Relaxed structures from a DFT study of a Ga vacancy near the interface of pseudomorphic In0.5Ga0.5As on InP(001)

They can include metastable forms and reference structures, such as a clean host or a free molecule. Learned potentials proposed many of the starting structures, and made any amorphous part.

A periodic cell (As56Ga23In72P40, charge +1), relaxed in r2SCAN:
191
Lattice="11.8138 0 0 0 11.8138 0 0 0 35.5036" pbc="T T T"
As 4.378 1.575 0.786
As 10.288 1.574 0.794
As 1.537 4.343 0.789
As 7.444 4.343 0.788
As 4.378 7.483 0.788
As 10.284 7.483 0.787
As 1.537 10.251 0.788
As 7.441 10.252 0.794
In 0.008 0.003 2.232
In 5.907 0.009 2.231
In 0.001 5.912 2.224
In 5.912 5.914 2.225
Ga 2.958 2.956 2.26
Ga 8.858 2.954 2.261
Ga 2.957 8.867 2.26
Ga 8.869 8.869 2.261
As 1.617 1.463 3.723
As 7.512 1.463 3.719
As 4.311 4.452 3.713
As 10.217 4.45 3.712
As 1.604 7.373 3.713
As 7.511 7.376 3.714
As 4.301 10.362 3.721
As 10.216 10.363 3.719
Ga 2.959 0.003 5.22
Ga 8.864 0.006 5.208
In 0.002 2.95 5.166
In 5.908 2.954 5.173
Ga 2.957 5.911 5.19
Ga 8.863 5.912 5.188
In 0.005 8.871 5.172
In 5.912 8.875 5.169
As 10.228 1.488 6.65
As 1.596 4.429 6.636
As 7.494 4.441 6.642
As 4.318 7.396 6.637
As 10.233 7.386 6.64
As 4.34 1.478 6.674
As 1.578 10.345 6.672
As 7.501 10.339 6.652
Ga 2.94 2.942 8.115
Ga 8.847 2.954 8.127
In 0.006 5.906 8.115
In 5.907 5.92 8.119
Ga 2.974 8.88 8.117
Ga 8.881 8.871 8.129
In 5.981 0.035 8.188
In 11.749 11.785 8.18
As 7.653 1.438 9.643
As 1.562 1.492 9.574
As 4.314 4.422 9.553
As 10.238 4.425 9.564
As 1.598 7.4 9.553
As 7.488 7.404 9.57
As 4.352 10.332 9.579
As 10.085 10.388 9.638
Ga 2.954 0.005 10.997
In 5.96 2.923 10.996
Ga 2.955 5.909 11.033
Ga 8.861 5.911 11.001
In 11.762 8.895 10.997
In 11.744 2.901 11.124
In 5.982 8.928 11.139
As 10.021 1.355 12.303
As 7.717 10.483 12.296
As 4.349 1.452 12.458
As 1.592 4.435 12.465
As 7.498 4.449 12.473
As 4.315 7.385 12.464
As 10.22 7.375 12.474
As 1.562 10.365 12.458
In 11.72 0.056 13.871
Ga 2.962 2.941 13.9
Ga 8.921 2.922 13.854
Ga 2.943 8.871 13.903
Ga 8.779 8.896 13.851
In 5.995 11.743 13.869
In 0.002 5.906 13.961
In 5.897 5.911 13.963
As 1.575 1.495 15.348
As 7.519 1.5 15.349
As 4.302 4.394 15.389
As 10.212 4.402 15.385
As 1.6 7.42 15.389
As 7.504 7.412 15.387
As 4.325 10.319 15.351
As 10.194 10.31 15.351
Ga 8.858 0 16.801
Ga 2.949 5.906 16.828
Ga 8.854 5.905 16.816
Ga 2.948 11.811 16.788
In 0 2.948 16.88
In 5.911 2.931 16.872
In 5.898 8.863 16.881
In 11.801 8.879 16.872
As 4.353 1.374 18.291
As 10.271 1.373 18.299
As 1.537 4.527 18.305
As 7.446 4.516 18.297
As 4.364 7.285 18.306
As 10.268 7.293 18.297
As 1.544 10.438 18.292
As 7.445 10.439 18.298
In 0 0 19.915
In 8.862 2.949 19.871
In 2.951 2.95 19.873
In 5.906 5.897 19.917
In 11.807 5.912 19.918
In 2.948 8.86 19.873
In 8.852 8.862 19.87
In 5.899 11.811 19.913
P 1.468 1.497 21.372
P 7.372 1.497 21.367
P 4.434 4.405 21.372
P 10.341 4.409 21.369
P 1.466 7.406 21.372
P 7.374 7.402 21.368
P 4.433 10.314 21.371
P 10.342 10.314 21.368
In 2.951 0 22.841
In 8.857 -0.001 22.836
In 2.951 5.906 22.84
In 8.858 5.906 22.84
In 5.907 2.951 22.88
In 11.812 2.955 22.878
In 5.904 8.857 22.877
In 11.809 8.861 22.88
P 4.423 1.469 24.335
P 10.329 1.469 24.332
P 1.481 4.438 24.335
P 7.387 4.438 24.335
P 4.422 7.376 24.334
P 10.329 7.376 24.335
P 1.48 10.345 24.335
P 7.387 10.343 24.332
In 5.907 0 25.818
In 11.812 0.002 25.817
In 2.953 2.954 25.818
In 8.86 2.954 25.817
In -0.001 5.908 25.819
In 5.906 5.908 25.818
In 2.952 8.861 25.818
In 8.859 8.862 25.818
P 1.475 1.478 27.296
P 7.382 1.478 27.295
P 4.432 4.432 27.296
P 10.338 4.432 27.296
P 1.475 7.385 27.296
P 7.382 7.385 27.296
P 4.432 10.339 27.296
P 10.338 10.339 27.295
In 2.955 0.003 28.777
In 8.862 0.003 28.777
In 0.001 2.956 28.776
In 5.908 2.956 28.776
In 2.955 5.91 28.777
In 8.861 5.91 28.777
In 0.001 8.864 28.776
In 5.908 8.864 28.776
P 4.427 1.488 30.258
P 10.333 1.488 30.257
P 1.484 4.426 30.257
P 7.391 4.426 30.257
P 4.426 7.395 30.256
P 10.333 7.395 30.257
P 1.484 10.333 30.258
P 7.391 10.333 30.257
In 0.002 0.005 31.716
In 5.911 0.005 31.716
In 0.003 5.911 31.715
In 5.91 5.912 31.715
In 2.955 2.958 31.755
In 8.863 2.958 31.755
In 2.957 8.865 31.755
In 8.863 8.865 31.755
P 1.473 1.459 33.221
P 7.382 1.459 33.223
P 4.439 4.459 33.22
P 10.347 4.458 33.221
P 1.474 7.365 33.221
P 7.38 7.366 33.221
P 4.44 10.365 33.221
P 10.346 10.366 33.222
In 2.957 0.005 34.724
In 8.864 0.005 34.728
In 0.001 2.957 34.675
In 5.91 2.96 34.673
In 2.957 5.912 34.726
In 8.864 5.912 34.724
In 0.004 8.866 34.673
In 5.913 8.868 34.674

A periodic cell (As56Ga23In72P40, charge +2, net moment 1 μB), relaxed in r2SCAN:
191
Lattice="11.8138 0 0 0 11.8138 0 0 0 35.5036" pbc="T T T"
As 4.376 1.573 0.785
As 10.288 1.571 0.792
As 1.536 4.34 0.789
As 7.443 4.341 0.787
As 4.377 7.481 0.788
As 10.283 7.48 0.785
As 1.537 10.248 0.787
As 7.439 10.25 0.793
In 0.008 0 2.228
In 5.903 0.006 2.228
In 0 5.908 2.22
In 5.912 5.912 2.221
Ga 2.957 2.953 2.257
Ga 8.857 2.95 2.256
Ga 2.955 8.864 2.257
Ga 8.868 8.867 2.256
As 1.616 1.46 3.722
As 7.509 1.46 3.716
As 10.214 4.446 3.708
As 4.309 4.451 3.71
As 1.603 7.37 3.711
As 7.511 7.376 3.71
As 4.296 10.361 3.721
As 10.216 10.361 3.715
Ga 2.955 0.001 5.22
Ga 8.863 0.002 5.2
In 0 2.947 5.16
In 5.906 2.953 5.165
Ga 2.955 5.908 5.186
Ga 8.861 5.91 5.18
In 0.005 8.867 5.165
In 5.909 8.874 5.162
As 10.22 1.489 6.643
As 1.595 4.423 6.632
As 7.488 4.444 6.632
As 4.315 7.397 6.632
As 10.237 7.377 6.631
As 7.504 10.334 6.647
As 4.342 1.476 6.671
As 1.57 10.344 6.673
Ga 2.94 2.938 8.109
Ga 8.838 2.959 8.112
In 0.01 5.9 8.11
In 5.899 5.918 8.111
Ga 2.968 8.877 8.111
Ga 8.882 8.855 8.112
In 5.985 0.03 8.179
In 11.738 11.793 8.174
As 4.311 4.419 9.549
As 7.657 1.444 9.634
As 1.562 1.484 9.572
As 10.229 4.425 9.556
As 1.599 7.397 9.55
As 7.496 7.391 9.56
As 4.349 10.335 9.57
As 10.079 10.367 9.629
Ga 2.954 0 11.003
In 5.96 2.921 10.987
Ga 2.954 5.906 11.028
Ga 8.861 5.904 11.006
In 11.765 8.887 10.994
In 11.736 2.894 11.101
In 5.984 8.921 11.102
As 10.003 1.363 12.319
As 7.727 10.444 12.322
As 4.352 1.45 12.455
As 1.587 4.421 12.46
As 7.492 4.447 12.473
As 4.323 7.389 12.459
As 10.231 7.361 12.474
As 1.559 10.362 12.459
In 11.713 0.052 13.87
Ga 2.962 2.934 13.897
Ga 8.901 2.927 13.868
Ga 2.946 8.87 13.899
Ga 8.821 8.874 13.873
In 6.007 11.75 13.865
In 0.01 5.895 13.963
In 5.896 5.91 13.962
As 1.571 1.493 15.344
As 4.336 10.315 15.344
As 7.517 1.498 15.362
As 4.301 4.392 15.385
As 10.212 4.397 15.383
As 1.605 7.414 15.386
As 7.509 7.408 15.384
As 10.204 10.307 15.364
Ga 2.952 5.901 16.83
Ga 8.859 5.9 16.825
Ga 2.952 11.807 16.78
Ga 8.859 11.809 16.811
In -0.001 2.943 16.883
In 5.908 2.931 16.876
In 5.906 8.859 16.883
In 11.811 8.871 16.879
As 4.351 1.371 18.288
As 10.271 1.372 18.301
As 1.535 4.523 18.303
As 7.445 4.516 18.296
As 4.368 7.283 18.303
As 10.272 7.288 18.296
As 1.551 10.435 18.29
As 7.445 10.434 18.301
In 2.951 2.947 19.877
In 8.861 2.945 19.878
In 5.909 5.898 19.924
In 11.808 5.905 19.925
In 2.952 8.856 19.877
In 8.856 8.859 19.877
In 0.006 11.811 19.918
In 5.897 11.808 19.917
P 1.47 1.496 21.372
P 7.369 1.495 21.366
P 4.435 4.404 21.368
P 10.34 4.406 21.37
P 1.467 7.403 21.37
P 7.377 7.401 21.369
P 4.433 10.312 21.371
P 10.347 10.312 21.366
In 2.952 5.904 22.844
In 8.859 5.904 22.847
In 2.952 11.811 22.846
In 8.859 11.811 22.838
In 5.906 2.95 22.883
In -0.001 2.951 22.883
In 5.905 8.857 22.882
In 11.812 8.858 22.884
P 4.424 1.467 24.334
P 10.329 1.467 24.331
P 1.481 4.436 24.334
P 7.387 4.435 24.334
P 4.423 7.374 24.333
P 10.331 7.374 24.334
P 1.481 10.342 24.335
P 7.389 10.342 24.331
In 11.812 -0.001 25.82
In 2.953 2.952 25.822
In 8.86 2.952 25.821
In 0.001 5.906 25.822
In 5.906 5.906 25.822
In 2.954 8.859 25.821
In 8.86 8.86 25.821
In 5.908 11.812 25.82
P 1.475 1.476 27.295
P 7.383 1.476 27.295
P 4.432 4.43 27.295
P 10.339 4.429 27.295
P 1.476 7.383 27.296
P 7.383 7.383 27.295
P 4.433 10.337 27.294
P 10.339 10.337 27.295
In 2.955 0 28.778
In 8.862 0 28.778
In 0.001 2.954 28.777
In 5.908 2.954 28.777
In 2.955 5.907 28.779
In 8.862 5.907 28.778
In 0.002 8.861 28.777
In 5.909 8.861 28.777
P 4.427 1.486 30.257
P 10.333 1.485 30.256
P 1.484 4.424 30.256
P 7.391 4.423 30.257
P 4.427 7.393 30.256
P 10.334 7.392 30.256
P 1.484 10.331 30.257
P 7.391 10.331 30.257
In 0.002 0.002 31.715
In 5.91 0.002 31.715
In 0.003 5.908 31.714
In 5.909 5.909 31.714
In 2.955 2.955 31.754
In 8.863 2.955 31.754
In 2.957 8.862 31.754
In 8.863 8.862 31.754
P 1.472 1.456 33.221
P 7.381 1.457 33.223
P 4.439 4.456 33.22
P 10.347 4.455 33.22
P 1.474 7.363 33.221
P 7.38 7.364 33.221
P 4.44 10.363 33.22
P 10.345 10.363 33.222
In 2.956 0.002 34.72
In 8.863 0.002 34.725
In 0.001 2.954 34.672
In 5.908 2.957 34.67
In 2.956 5.909 34.723
In 8.863 5.908 34.721
In 0.004 8.863 34.67
In 5.912 8.865 34.672

A periodic cell (As56Ga23In72P40, charge +3), relaxed in r2SCAN:
191
Lattice="11.8138 0 0 0 11.8138 0 0 0 35.5036" pbc="T T T"
As 7.432 10.268 0.747
As 4.363 1.594 0.753
As 10.28 1.598 0.754
As 1.529 4.355 0.756
As 7.434 4.368 0.757
As 4.366 7.504 0.758
As 10.276 7.504 0.76
As 1.531 10.26 0.763
In 5.883 0.01 2.158
In 11.804 0.019 2.164
Ga 2.951 2.98 2.207
Ga 8.868 2.997 2.197
In 0.004 5.936 2.167
In 5.901 5.94 2.171
Ga 2.947 8.879 2.221
Ga 8.861 8.907 2.197
As 7.504 1.481 3.631
As 1.594 1.476 3.668
As 4.295 4.482 3.668
As 10.209 4.493 3.676
As 1.596 7.386 3.682
As 7.501 7.431 3.659
As 4.291 10.385 3.691
As 10.21 10.385 3.682
In 5.915 2.97 5.044
Ga 2.913 0.01 5.142
Ga 8.842 0.052 5.09
In 0.013 2.994 5.082
Ga 2.95 5.932 5.137
Ga 8.88 6.008 5.098
In 0 8.886 5.109
In 5.897 8.894 5.118
As 7.45 4.528 6.522
As 10.222 1.482 6.603
As 4.295 1.557 6.578
As 1.582 4.451 6.604
As 4.306 7.416 6.608
As 10.226 7.441 6.634
As 1.555 10.355 6.641
As 7.541 10.386 6.633
Ga 9.139 3.318 7.719
In 5.634 11.591 7.86
In 11.798 0.027 8.128
Ga 2.907 2.967 8.064
In 0.01 5.938 8.066
In 5.907 5.97 8.078
Ga 2.916 8.847 8.064
Ga 8.853 8.88 8.114
As 4.292 4.453 9.491
As 1.603 1.487 9.555
As 10.226 4.428 9.565
As 1.578 7.394 9.564
As 7.5 7.406 9.559
As 4.276 10.288 9.611
As 10.215 10.341 9.646
As 8.703 0.023 10.979
In 11.797 2.9 11.034
Ga 2.929 5.907 11.028
Ga 8.851 5.926 10.995
Ga 2.917 11.804 11.017
In 0.016 8.829 11.111
In 5.922 8.841 11.065
In 5.647 3.159 11.259
As 10.217 1.336 12.485
As 4.306 1.374 12.523
As 1.58 4.401 12.484
As 7.55 4.397 12.463
As 4.335 7.33 12.499
As 10.248 7.298 12.503
As 1.627 10.317 12.51
As 7.565 10.296 12.543
Ga 2.936 2.928 13.964
Ga 8.854 2.871 13.954
In 0.024 5.854 14.03
In 5.918 5.861 14.015
Ga 2.981 8.816 13.959
Ga 8.939 8.776 13.988
In 0.03 11.717 14.042
In 5.945 11.784 14.049
As 1.595 1.475 15.426
As 10.222 4.329 15.406
As 4.31 4.358 15.424
As 1.612 7.388 15.429
As 7.522 7.371 15.423
As 4.332 10.256 15.426
As 7.516 1.482 15.46
As 10.228 10.252 15.463
Ga 2.961 5.879 16.869
Ga 8.872 5.85 16.863
Ga 2.97 11.779 16.863
Ga 8.872 11.775 16.893
In 0.004 2.917 16.963
In 5.902 2.932 16.971
In 0.024 8.814 16.979
In 5.923 8.816 16.96
As 4.364 1.34 18.347
As 1.551 4.505 18.34
As 7.46 4.504 18.349
As 4.371 7.246 18.347
As 10.274 7.233 18.34
As 1.563 10.413 18.346
As 10.28 1.339 18.356
As 7.459 10.402 18.352
In 2.959 2.929 19.919
In 8.869 2.926 19.924
In 2.968 8.834 19.921
In 8.875 8.825 19.919
In 0.01 5.877 19.97
In 5.917 5.883 19.973
In 0.017 11.784 19.973
In 5.914 11.786 19.97
P 1.476 1.481 21.403
P 7.379 1.478 21.401
P 4.442 4.385 21.399
P 10.349 4.384 21.403
P 1.475 7.386 21.398
P 7.383 7.386 21.404
P 4.443 10.292 21.404
P 10.352 10.287 21.398
In 0.006 2.936 22.914
In 5.912 2.936 22.912
In 2.96 5.89 22.869
In 8.868 5.889 22.872
In 0.009 8.841 22.913
In 5.915 8.844 22.914
In 2.961 11.798 22.872
In 8.868 11.794 22.867
P 4.427 1.457 24.354
P 10.332 1.455 24.351
P 1.486 4.427 24.352
P 7.391 4.426 24.352
P 4.426 7.363 24.351
P 10.334 7.363 24.353
P 1.485 10.333 24.352
P 7.394 10.334 24.352
In 2.957 2.945 25.833
In 8.864 2.944 25.832
In 0.004 5.898 25.834
In 5.91 5.898 25.833
In 2.958 8.852 25.833
In 8.865 8.852 25.833
In 0.003 11.805 25.833
In 5.911 11.805 25.833
P 1.475 1.472 27.302
P 7.383 1.472 27.302
P 4.432 4.426 27.302
P 10.339 4.425 27.302
P 1.476 7.379 27.302
P 7.382 7.38 27.302
P 4.433 10.333 27.302
P 10.339 10.333 27.303
In 2.955 -0.001 28.775
In 8.862 0 28.775
In 0.002 2.952 28.775
In 5.909 2.952 28.774
In 2.955 5.906 28.775
In 8.863 5.907 28.774
In 0.002 8.859 28.774
In 5.909 8.86 28.775
P 4.423 1.488 30.251
P 10.329 1.489 30.253
P 1.481 4.425 30.253
P 7.388 4.426 30.251
P 4.423 7.395 30.252
P 10.33 7.395 30.253
P 1.481 10.332 30.252
P 7.388 10.334 30.253
In 0 0.006 31.695
In 5.906 0.007 31.697
In 2.955 2.96 31.737
In 8.862 2.963 31.736
In 0.001 5.914 31.696
In 5.908 5.913 31.695
In 2.954 8.867 31.737
In 8.862 8.869 31.737
P 1.468 1.462 33.201
P 7.373 1.469 33.203
P 4.434 4.466 33.205
P 10.341 4.467 33.205
P 1.468 7.37 33.206
P 7.375 7.371 33.201
P 4.433 10.372 33.204
P 10.341 10.373 33.207
In 0.004 2.969 34.632
In 5.907 2.972 34.639
In 0.002 8.876 34.639
In 5.905 8.872 34.633
In 2.949 0.013 34.689
In 8.86 0.022 34.686
In 2.955 5.923 34.691
In 8.863 5.929 34.689

A periodic cell (As56Ga23In72P40, charge +3), relaxed in r2SCAN:
191
Lattice="11.8138 0 0 0 11.8138 0 0 0 35.5036" pbc="T T T"
As 4.37 1.57 0.788
As 10.284 1.569 0.795
As 1.532 4.338 0.789
As 7.438 4.338 0.788
As 4.371 7.479 0.79
As 10.277 7.478 0.787
As 1.532 10.245 0.787
As 7.435 10.249 0.795
In 5.898 0.003 2.229
In 5.907 5.908 2.22
In 11.808 5.904 2.221
In 0.005 11.809 2.23
Ga 8.853 2.948 2.258
Ga 2.953 2.951 2.259
Ga 2.95 8.861 2.258
Ga 8.863 8.863 2.258
As 1.61 1.461 3.724
As 7.503 1.457 3.717
As 10.207 4.446 3.71
As 4.3 4.451 3.711
As 1.596 7.367 3.711
As 7.503 7.374 3.71
As 4.285 10.361 3.722
As 10.21 10.36 3.715
Ga 2.949 0.001 5.224
Ga 8.857 -0.001 5.2
In 11.809 2.948 5.16
In 5.901 2.951 5.162
Ga 2.949 5.907 5.19
Ga 8.854 5.909 5.179
In -0.001 8.865 5.166
In 5.9 8.871 5.157
As 10.214 1.489 6.641
As 1.591 4.42 6.635
As 7.477 4.446 6.63
As 4.306 7.399 6.633
As 10.234 7.372 6.63
As 7.498 10.327 6.641
As 4.337 1.479 6.674
As 1.56 10.341 6.678
Ga 2.937 2.937 8.114
Ga 8.831 2.963 8.105
In 0.006 5.897 8.113
In 5.89 5.919 8.11
Ga 8.873 8.848 8.108
Ga 2.963 8.878 8.114
In 5.983 0.02 8.174
In 11.731 11.802 8.174
As 4.309 4.418 9.55
As 7.648 1.448 9.622
As 1.559 1.479 9.576
As 10.225 4.421 9.556
As 1.595 7.394 9.55
As 7.493 7.386 9.561
As 4.348 10.332 9.574
As 10.076 10.355 9.621
In 5.959 2.921 10.994
Ga 2.951 5.905 11.031
Ga 8.861 5.901 11.004
In 11.759 8.886 11.001
Ga 2.954 11.81 11.004
In 11.732 2.893 11.097
In 5.989 8.921 11.1
As 9.996 1.359 12.318
As 7.742 10.438 12.322
As 4.354 1.442 12.458
As 1.586 4.414 12.461
As 7.495 4.445 12.477
As 4.326 7.389 12.46
As 10.233 7.352 12.477
As 1.559 10.36 12.46
In 11.711 0.049 13.869
Ga 2.964 2.929 13.896
Ga 8.905 2.924 13.87
Ga 2.949 8.867 13.899
Ga 8.83 8.868 13.873
In 6.017 11.749 13.862
In 0.017 5.891 13.964
In 5.898 5.909 13.962
As 1.568 1.492 15.343
As 4.339 10.313 15.342
As 7.521 1.498 15.364
As 4.301 4.391 15.384
As 10.214 4.397 15.383
As 1.608 7.413 15.388
As 7.511 7.408 15.381
As 10.204 10.306 15.367
Ga 2.956 5.898 16.83
Ga 8.864 5.899 16.826
Ga 2.955 11.803 16.777
Ga 8.861 11.807 16.813
In 0.002 2.942 16.884
In 5.912 2.93 16.873
In 0.002 8.871 16.878
In 5.912 8.858 16.881
As 4.349 1.374 18.283
As 10.27 1.375 18.3
As 1.533 4.525 18.303
As 7.444 4.52 18.293
As 4.369 7.286 18.299
As 10.272 7.292 18.295
As 1.551 10.436 18.29
As 7.443 10.437 18.301
In 0.009 0 19.919
In 2.953 2.948 19.877
In 8.861 2.945 19.882
In 5.913 5.901 19.927
In 11.809 5.907 19.928
In 2.953 8.855 19.879
In 8.857 8.861 19.881
In 5.896 11.81 19.919
P 1.469 1.5 21.371
P 7.365 1.499 21.365
P 4.433 4.409 21.365
P 10.337 4.409 21.369
P 1.465 7.407 21.369
P 7.376 7.406 21.369
P 4.43 10.316 21.369
P 10.346 10.318 21.364
In 2.95 0 22.849
In 8.857 -0.001 22.841
In 2.951 5.906 22.846
In 5.903 2.954 22.887
In 11.812 2.953 22.886
In 8.858 5.907 22.851
In 5.903 8.86 22.885
In 11.811 8.861 22.886
P 4.422 1.47 24.334
P 10.327 1.47 24.33
P 1.479 4.439 24.333
P 7.385 4.438 24.334
P 4.421 7.377 24.332
P 10.329 7.378 24.334
P 1.479 10.345 24.334
P 7.387 10.345 24.33
In 5.906 0.001 25.823
In 11.81 0 25.824
In 2.951 2.953 25.825
In 8.858 2.953 25.824
In -0.001 5.907 25.826
In 5.904 5.907 25.825
In 2.951 8.86 25.825
In 8.858 8.861 25.824
P 1.473 1.476 27.295
P 7.381 1.476 27.295
P 4.429 4.43 27.295
P 10.337 4.43 27.295
P 1.474 7.384 27.296
P 7.38 7.384 27.295
P 4.431 10.338 27.294
P 10.336 10.337 27.296
In 2.953 0 28.781
In 8.859 0 28.782
In 5.906 2.953 28.78
In 11.812 2.953 28.781
In 2.953 5.907 28.782
In 8.859 5.907 28.781
In -0.001 8.86 28.781
In 5.906 8.86 28.781
P 4.425 1.484 30.258
P 10.331 1.484 30.258
P 1.481 4.422 30.257
P 7.389 4.422 30.258
P 4.425 7.391 30.257
P 10.331 7.391 30.258
P 1.482 10.329 30.258
P 7.389 10.329 30.258
In -0.001 -0.001 31.717
In 5.907 -0.001 31.718
In 0 5.905 31.717
In 5.907 5.906 31.717
In 2.953 2.953 31.756
In 8.86 2.952 31.757
In 2.954 8.86 31.757
In 8.86 8.859 31.757
P 1.469 1.454 33.221
P 7.378 1.455 33.225
P 4.435 4.454 33.222
P 10.343 4.452 33.222
P 1.47 7.361 33.221
P 7.376 7.362 33.223
P 4.437 10.36 33.223
P 10.341 10.361 33.224
In 2.952 -0.001 34.722
In 8.861 -0.001 34.727
In 5.904 2.952 34.672
In 11.812 2.95 34.673
In 2.953 5.906 34.724
In 8.86 5.904 34.722
In 0 8.858 34.671
In 5.909 8.862 34.675

A periodic cell (As56Ga23In72P40, charge +2, net moment 1 μB), relaxed in r2SCAN:
191
Lattice="11.8138 0 0 0 11.8138 0 0 0 35.5036" pbc="T T T"
As 4.355 1.616 0.783
As 10.265 1.621 0.787
As 1.518 4.379 0.777
As 7.416 4.407 0.803
As 4.359 7.53 0.787
As 10.259 7.529 0.79
As 1.515 10.292 0.8
As 7.422 10.293 0.778
In 5.884 0.044 2.213
In 11.79 0.053 2.228
Ga 2.939 3.007 2.249
Ga 8.842 3.012 2.247
In 5.901 5.998 2.246
In 11.807 5.96 2.203
Ga 2.948 8.915 2.263
Ga 8.846 8.931 2.252
As 1.595 1.504 3.712
As 7.495 1.504 3.692
As 4.289 4.51 3.693
As 10.186 4.523 3.698
As 1.585 7.421 3.7
As 7.467 7.515 3.746
As 4.289 10.416 3.729
As 10.182 10.417 3.73
In 5.858 2.965 5.112
In 11.806 3.023 5.114
Ga 8.854 6.038 5.135
In 11.803 8.917 5.147
Ga 2.942 0.048 5.21
Ga 8.793 0.037 5.196
Ga 2.945 5.971 5.164
In 5.908 9.035 5.269
As 7.43 4.545 6.536
As 10.221 1.495 6.63
As 1.558 4.497 6.605
As 4.312 7.448 6.625
As 4.317 1.521 6.655
As 10.191 7.486 6.654
As 1.559 10.377 6.66
As 7.425 10.581 6.84
Ga 9.107 3.318 7.744
Ga 2.94 3.023 8.033
In 0.007 5.994 8.077
In 5.864 5.958 8.114
Ga 2.978 8.92 8.092
Ga 8.798 8.945 8.117
In 0.004 0.055 8.161
In 5.976 0.442 8.454
As 4.332 4.393 9.535
As 4.371 10.399 9.532
As 1.663 1.487 9.553
As 10.248 4.439 9.553
As 1.64 7.398 9.553
As 7.505 7.392 9.56
As 10.25 10.317 9.647
In 5.973 2.559 10.582
In 0.009 2.878 10.99
Ga 8.804 5.843 11.005
Ga 2.973 5.858 11.001
In 5.89 8.859 11
Ga 2.981 11.761 11.036
As 8.765 11.784 11.019
In 0.037 8.775 11.093
As 7.43 4.183 12.249
As 4.383 1.437 12.412
As 10.265 1.327 12.491
As 1.588 4.384 12.46
As 4.35 7.315 12.465
As 10.229 7.26 12.473
As 7.56 10.249 12.542
As 1.629 10.281 12.496
In 5.936 5.726 13.845
Ga 2.995 2.899 13.877
Ga 8.817 2.87 13.853
Ga 2.989 8.783 13.931
In 0.019 5.826 13.991
Ga 8.929 8.725 13.971
In 0.057 11.689 14.028
In 5.91 11.79 13.966
As 7.496 7.268 15.341
As 7.521 1.449 15.403
As 1.639 1.458 15.381
As 4.323 4.338 15.379
As 10.2 4.299 15.355
As 1.613 7.354 15.404
As 4.34 10.241 15.392
As 10.226 10.225 15.433
Ga 2.971 5.846 16.833
Ga 8.867 5.814 16.821
Ga 2.981 11.756 16.833
In 0.008 2.885 16.889
In 5.915 2.899 16.909
In 0.027 8.788 16.942
In 5.933 8.758 16.877
Ga 8.865 11.751 16.852
As 4.375 1.326 18.32
As 10.283 1.321 18.317
As 1.542 4.474 18.302
As 7.454 4.472 18.324
As 4.374 7.228 18.316
As 10.268 7.21 18.307
As 1.561 10.392 18.321
As 7.448 10.359 18.304
In 2.957 2.908 19.889
In 8.873 2.902 19.896
In 0.01 5.854 19.938
In 5.918 5.861 19.945
In 2.97 8.813 19.895
In 8.872 8.804 19.89
In 0.014 11.768 19.946
In 5.918 11.755 19.933
P 1.473 1.466 21.386
P 7.378 1.454 21.377
P 4.436 4.37 21.38
P 10.347 4.368 21.385
P 1.471 7.368 21.377
P 7.379 7.369 21.387
P 4.441 10.277 21.387
P 10.347 10.272 21.378
In 0.006 2.923 22.902
In 5.912 2.919 22.892
In 2.958 5.877 22.856
In 8.866 5.875 22.86
In 0.007 8.828 22.896
In 5.914 8.83 22.901
In 2.96 11.784 22.859
In 8.867 11.78 22.855
P 4.423 1.449 24.345
P 10.328 1.446 24.344
P 1.481 4.419 24.346
P 7.385 4.415 24.342
P 4.422 7.355 24.344
P 10.33 7.355 24.345
P 1.48 10.324 24.344
P 7.389 10.325 24.346
In 2.956 2.941 25.833
In 8.861 2.939 25.831
In 0.002 5.894 25.834
In 5.908 5.892 25.832
In 2.955 8.847 25.833
In 8.863 8.847 25.834
In 0.001 11.8 25.833
In 5.909 11.801 25.833
P 1.469 1.473 27.304
P 7.376 1.473 27.304
P 4.426 4.427 27.305
P 10.332 4.426 27.303
P 1.47 7.38 27.305
P 7.376 7.38 27.304
P 4.426 10.334 27.304
P 10.332 10.334 27.306
In 2.952 0.004 28.788
In 8.857 0.004 28.789
In 5.905 2.957 28.787
In 11.811 2.958 28.787
In 2.951 5.911 28.788
In 8.859 5.911 28.787
In 5.905 8.866 28.789
In 11.812 8.864 28.787
P 4.415 1.498 30.263
P 10.321 1.499 30.264
P 1.472 4.436 30.265
P 7.38 4.436 30.261
P 4.415 7.406 30.263
P 10.322 7.405 30.264
P 1.473 10.342 30.262
P 7.379 10.346 30.268
In 5.9 0.025 31.727
In 11.807 0.019 31.719
In 5.902 5.927 31.719
In 11.808 5.929 31.723
In 2.948 2.974 31.762
In 8.854 2.976 31.761
In 2.947 8.881 31.762
In 8.856 8.882 31.762
P 1.458 1.48 33.221
P 7.362 1.493 33.231
P 4.425 4.485 33.223
P 10.329 4.484 33.225
P 1.458 7.392 33.228
P 7.365 7.389 33.221
P 4.422 10.391 33.225
P 10.332 10.391 33.227
In 2.939 0.035 34.728
In 8.851 0.042 34.723
In 5.897 3.003 34.685
In 11.804 2.987 34.668
In 2.949 5.946 34.727
In 8.851 5.947 34.726
In 5.899 8.895 34.669
In 11.807 8.899 34.68
